DFT results

The band of the symmetric C-H stretch of CH3 bonded to N (6 modes per cell) at the reacting site after the step Mg-O-H* + Hf(NMe2)4 → Mg-O-Hf(NMe2)3* + HNMe2 (earlier: MgCp2 binds at O-H and loses Cp as CpH, then H2O replaces the grafted group's Cp with OH, releasing CpH) on α-cristobalite SiO2(101) surface with 4.9 single silanol groups per nm² (in-plane cell area of 1.6 nm²) was studied in PBEsol (remark: not checked against measurements; the product may have lower forms), where its infrared intensity (per cell, field normal to the surface) equals 140 km/mol.